Cs2PdS2 (space group Immm, no. 71) by DFT (r2SCAN) → enthalpy of formation -1.1 eV atom⁻¹
Ge2SnN4 (space group R3m, no. 160) by DFT (r2SCAN) → volume per atom 11 Å^3/atom
BaPdSe2O6 (space group C2/c) by DFT (r2SCAN) → enthalpy of formation -1.4 eV atom⁻¹
InGeS3 (space group P-31m, no. 162) by rVV10 → lowest Γ-point phonon frequency excluding acoustic modes (imaginary reported as negative) 27.23 cm-1, orientation-averaged phonon thermal conductivity at 300 K 2.922 W m-1 K-1, κ_L perpendicular to c at 300 K 2.992 W m-1 K-1, lattice thermal conductivity parallel to c (300 K) 2.781 W m-1 K-1, average κ_L at 300 K (isotopically pure) 2.943 W m-1 K-1
Al3PAsSb (space group C222, no. 21) by rev-vdW-DF2 (remark: doubtful: it includes the strain energy of another functional's geometry) → enthalpy of formation -0.4 eV atom⁻¹
CuF3 (space group C2/m), -2.4% biaxial strain in the (001) plane, other dimensions held by HSE06+D3(BJ) → computed VBM–CBM gap 3.8 eV
Sc2Zn3Ge (space group R-3m, no. 166) by MACE-MPA-0 (machine-learned potential) (remark: without LO-TO splitting) → maximum zone-center phonon frequency (no LO-TO splitting) 253 cm-1
CdAg2SnS4 (space group I-4) by PET-OMat-S (machine-learned potential) → K_0 50 GPa
CaNi4O8 (space group R-3m, no. 166), (0001)-plane biaxial strain: +1% by SevenNet-l3i5 (machine-learned potential) → lowest Γ-point phonon frequency excluding acoustic modes (imaginary reported as negative) 118.5 cm-1
MgSe (magnesium selenide) (space group P4/nmm, no. 129) by r²SCAN+D3(BJ) → computed minimum direct band gap 2.757 eV; vs experimental value: MgSe (zinc blende, F-43m): band gap 4.05 eV (300 K)
Ag3Co (space group I4/mmm, no. 139) by DFT-PBEsol (remark: not the ground state) → elastic constant C12 112.4 GPa, elastic constant C13 115.9 GPa, elastic constant C33 162.5 GPa, elastic constant C44 62.99 GPa, maximum site-projected spin moment 1.740 μB, Poisson's ratio (Hill) 0.357
tetragonal yttrium orthoniobate, uniaxial strain ε = +1.5% along [001] by MACE-MPA-0 (machine-learned potential) → ΔE vs. the undeformed cell 1.355 meV per atom, σ_uniaxial (tensile > 0) 2.218 GPa
orthorhombic tricopper germanide, uniaxial strain ε = -0.5% along [001] by DFT-PBEsol → density of states within about 0.2 eV of the Fermi energy 0.274 states/eV per atom, ΔE vs. the undeformed cell 0.070 meV per atom, σ_uniaxial (tensile > 0) -0.552 GPa
Ba2TiNbO6 (space group Fm-3m, no. 225), pressurized to 2 GPa by hybrid DFT (HSE06) → density of states within about 0.2 eV of the Fermi energy 0.188 states/eV per atom
Ba2LaO3F (space group P4/nmm, no. 129) by SevenNet-l3i5 (machine-learned potential) → volume per atom 21 Å^3/atom
ScZrSi2Bi2 (space group P4mm, no. 99) by DFT-PBEsol → density of states within about 0.2 eV of the Fermi energy 0.462 states/eV per atom, polycrystalline shear modulus in the Voigt-Reuss-Hill approximation 64.76 GPa, E_VRH 155.8 GPa, elastic constant C11 163.8 GPa, elastic constant C12 54.88 GPa, elastic constant C13 54.28 GPa